First-principles data

CsCu2Se3 (Cmcm) by r²SCAN+rVV10 → bulk modulus 30 GPa
Ag2MgGeSe2S2 (C2) by r²SCAN → bulk modulus 55 GPa
PMW (Pb2MgWO6) (Fm-3m) by r²SCAN → bulk modulus 147 GPa
LiLa8Zn7C8 (lithium lanthanum zinc carbide) (Cm) by r²SCAN → bulk modulus 58 GPa
Sr3WN3 (strontium tungsten nitride) (P6_3/m) by r²SCAN → bulk modulus 61 GPa
Ca3YNi8 (R3m) by DFT-LDA → bulk modulus 125 GPa
Nb2Pt3 (Immm) by r²SCAN → bulk modulus 252 GPa
AgCd2AlTe4 (silver cadmium aluminum telluride) (I-4) by r²SCAN+rVV10 → bulk modulus 46 GPa
intermetallic Ti3Cu2 (I4/mmm) by r²SCAN → bulk modulus 134 GPa
intermetallic Li2AgIn (F-43m) by r²SCAN → bulk modulus 49 GPa
UZrC2 (uranium zirconium carbide) (R-3m) by r²SCAN → bulk modulus 167 GPa
intermetallic Li5Mg (Amm2) by r²SCAN+rVV10 → bulk modulus 17 GPa
intermetallic VMnCoGa (P-43m) by r²SCAN → bulk modulus 96 GPa
intermetallic Li6CdBi5 (P2/m) by r²SCAN+rVV10 → bulk modulus 37 GPa
Rb2NaInCl6 (rubidium sodium indium chloride) (Fm-3m) by r²SCAN+rVV10 → bulk modulus 26 GPa
intermetallic LaPtGa2 (Cmcm) by r²SCAN → bulk modulus 89 GPa